First-principles data

Calculations on orthorhombic Cd3SeS2 in Imm2 with r²SCAN yield an a-axis length of 4.215 Å, a unit-cell edge length b of 12.65 Å and a lattice parameter c of 5.958 Å.

Calculations on the (010) surface of CoNiSi2 in Pmn21 (10.3 Å film) with RPBE yield a density of states within about 0.2 eV of the Fermi energy of 0.688 states/eV per atom.